Computed values

β-tin selenide, +1.5% (001) biaxial strain | rVV10 (remark: doubtful) | hole effective mass (harmonic mean over directions) 0.099 mₑ; vs observed: unstrained SnSe (orthorhombic, Pnma): hole mass = 0.15 m_e (density-of-states)
Ta6PdPt (Pm-3, cubic), -0.8% uniaxial deformation along [111] | r²SCAN | lattice parameter along the a axis 5.165 Å | mass per unit volume 16.72 g/cm^3 | mean distance to the closest neighbouring atom 2.654 Å | shortest Pt–X distance (X in the first shell) 2.880 Å | maximum first-shell Pt–neighbour separation r_max 2.893 Å | avg. transverse strain ε_T 0.279 %